{"formula": "monoclinic HfO2", "sg": "P21/c", "case": "N_O–V_O, charge 0, spin 1/2, on the O site with 4 Hf at a mean 2.20 Å and the O site with 3 Hf at a mean 2.08 Å, about C1 symmetry, nucleus: Hf with 6 O at 2.06 to 2.25 Å and 1 N at 2.19 Å, 6.16 Å from the atom with the most spin", "xc": "hybrid DFT (HSE06)", "remark": "hardly checked against measurements for such a metal; the orbital term is left out, and may be large; the isotropic part lacks core polarization", "isotropic hyperfine coupling constant of ¹⁷⁷Hf [MHz]": 18.9, "¹⁷⁷Hf anisotropic hyperfine parameter b (A∥ = a + 2b) [MHz]": 0.85}